Calculated properties

compound  symmetry  case  functional  remark  ΔEf [eV atom⁻¹]
Sc₃Pd₁₂In  P4/mmm  -  TM  doubtful: it includes the strain energy of another functional's geometry  -0.72
Y₂InSn₂  P4/mbm  -  OFR2  doubtful: it includes the strain energy of another functional's geometry  -0.64
Mg₃S₂Se  Immm  -  WC  doubtful: it includes the strain energy of another functional's geometry  -1.43
Lu₂ZrTiO₇  Imma  -  OFR2  doubtful: it includes the strain energy of another functional's geometry  -3.48
Bi₅SbS₄Te₅  Cm  2D slab, 1-layer  LDA  doubtful: it includes the strain energy of another functional's geometry  -0.17
La₂Ir₂Cu  Immm  -  BEEF-vdW  doubtful: it includes the strain energy of another functional's geometry  -0.59
Ti₃WIr₂  P4/mmm  -  r²SCAN  -  -0.69
W5Mo  P4/mmm  -  r²SCAN+SOC  -  0.01
Ca₅LaN₄  C2/m  -  vdW-DF3-opt1  doubtful: it includes the strain energy of another functional's geometry  -1.05
double perovskite Ca₂CrSbO₆  -  -  WC  doubtful: it includes the strain energy of another functional's geometry  -2.34
AlGaSiO₅  Cmc2₁  -  r²SCAN  -  -2.70
PdGaO₂  P6₃/mmc  -  PBEsol  -  -1.32
K2CaSn2S4  C2/m  -  r²SCAN+rVV10  -  -1.30
Hf₃GaC  Cmcm  -  LDA  doubtful: it includes the strain energy of another functional's geometry  -0.73
Sr₂PtIn₆  P3̄m1  -  rev-vdW-DF2  doubtful: it includes the strain energy of another functional's geometry  -0.42
AsSeCl  C2/m  -  LDA  doubtful: it includes the strain energy of another functional's geometry  -0.44
Li2SnS2Se  Cmc21  -  HSE06  -  -0.97
Sr2Au4ZnAl3  P-4m2  -  HSE06  -  -0.60
Ca₂Bi₃  C2/m  -  PBEsol  -  -0.66
MgScZn₃  Cmcm  -  r²SCAN+rVV10  -  -0.28
Rb2CaSn  Cmcm  -  PET-OMAD-S (machine-learned potential)  -  -0.10
WRh₅  P6̄2m  -  rMS-RPBEl  doubtful: it includes the strain energy of another functional's geometry  -0.19
Mn₃CrAl₄B₄  Cm  -  RPA@r²SCAN  doubtful: it includes the strain energy of another functional's geometry  -0.33
RuBiAs  P21/c  -  HSE06  doubtful: it includes the strain energy of another functional's geometry  -0.21